{"compound": "copper indium zirconium selenide CuInZrSe3", "space_group": "Cmcm, #63", "system": "hole-type charge carriers", "method": "r2SCAN+SOC", "remark": "The undoped crystal's own electrons and holes change the coefficient by 10 μV/K or more up to 10¹⁹ per cm³ at 600 K and up to 10²⁰ at 900 K, and the second set's often at heavier doping and lower temperature too. Those values, of which some even have their sign reversed, hang on the gap, and on giving electrons and holes the same relaxation time. r2SCAN usually makes a gap too narrow", "Seebeck coefficient at 900 K (doping 1e+18 per cm³) [μV/K]": -1}
{"compound": "Pd-Pt-Au-Zn compound PdPtAuZn", "space_group": "P4mm, #99", "method": "r²SCAN", "field gradient Vzz (Au) [×10²¹ V/m²]": -1.06, "field gradient's asymmetry (Au)": 0.00, "quadrupole coupling size (Au) [MHz]": 14.1, "highest NQR line (Au) [MHz]": 7.04}
{"compound": "InGaSb2/Ti0.7Hf0.3O1.45N0.36 interface", "method": "r²SCAN", "remark": "a learned potential made the glass; this method failed its lab check", "insulator density [g/cm³]": 5.297, "insulator's optical permittivity": 5.361}
{"compound": "lanthanum gallium nitride La3GaN", "space_group": "Cmcm, #63", "method": "r2SCAN+rVV10", "plasma frequency [eV]": 1.92, "rms Fermi velocity [×10⁵ m/s]": 2.45, "resistivity times mean free path [×10⁻¹⁶ Ω m²]": 35.4, "lowest plasma frequency [eV]": 1.52, "highest plasma frequency [eV]": 2.21, "resistivity times mean free path along best axis [×10⁻¹⁶ Ω m²]": 29.9}
{"compound": "Os2OF8", "space_group": "C2/m, #12", "method": "r2SCAN+rVV10 shifted to the HSE06 gap", "Abbe number": 7.9}
{"compound": "RhAuSb4", "space_group": "P21/c", "method": "r²SCAN", "field gradient Vzz (Au) [×10²¹ V/m²]": -3.16, "field gradient's asymmetry (Au)": 0.61, "quadrupole coupling size (Au) [MHz]": 41.7, "highest NQR line (Au) [MHz]": 22.1}
{"compound": "chromium protactinium osmium oxide CrPaOsO6", "space_group": "P-31c, #163", "system": "recoil-free γ-ray resonance absorption by osmium-189", "method": "r²SCAN", "quadrupole coupling (Os) [mm/s]": 20.48, "field gradient Vzz (Os) [×10²¹ V/m²]": 28.8, "field gradient's asymmetry (Os)": 0.67}
{"compound": "ZrGeTe3Se", "space_group": "Cmc21, #36", "system": "hole-type charge carriers", "method": "HSE06+SOC", "highest power factor over relaxation time (with a coefficient of at least 100 microvolt per K, 300 K) [×10¹⁰ W/(m K² s)]": 2.7, "highest power factor over relaxation time (with a coefficient of at least 100 microvolt per K, 600 K) [×10¹⁰ W/(m K² s)]": 8.9}
{"compound": "AgSc(SeO4)2", "space_group": "C2/m", "system": "at 300 K", "method": "r²SCAN", "median lifetime (heat carriers along the best direction) [ps]": 0.85}
{"compound": "NaHfCl14", "space_group": "P1", "method": "r2SCAN+rVV10 shifted to the HSE06 gap", "refractive index at 589 nm": 1.68}
{"compound": "barium calcium mercury antimonide BaCaHgSb2", "space_group": "Cmc21, #36", "method": "r2SCAN+rVV10", "field gradient Vzz (Hg) [×10²¹ V/m²]": 14.7, "field gradient's asymmetry (Hg)": 0.40, "quadrupole coupling size (Hg) [MHz]": 137, "highest NQR line (Hg) [MHz]": 70.5}
{"compound": "cesium copper protactinium telluride CsCuPaTe3", "space_group": "Cmcm, #63", "method": "r2SCAN+rVV10 shifted to the HSE06 gap", "calculated onset above band gap [eV]": 0.15, "direct absorption at 589 nm [per μm]": 2.0}